Calculated properties

hexagonal K5AgS3 (space group P-62m, hexagonal) (+3% biaxial strain in the (0001) plane) was studied in HSE06@PBE, where its calculated direct band gap equals 2.076 eV.

Within LDA (VWN), CoI2 (space group P4/mmm) (remark: not the ground state) is found to have a total magnetic moment per atom of 0.75 μB per atom.

Within PBE, orthorhombic CdZnO2 (space group Pmc21, orthorhombic) (+2% uniaxial strain along [001]) is found to have a strain-induced change in total energy of 1.714 meV per atom and a σ (uniaxial, tension positive) of 2.048 GPa.

hexagonal CuMgO2 (space group P-6m2, hexagonal) was studied in PBEsol, where its density of states within about 0.2 eV of the Fermi energy equals 0.430 states/eV per atom and its average electron speed at the Fermi level equals 3.076 10⁵ m/s.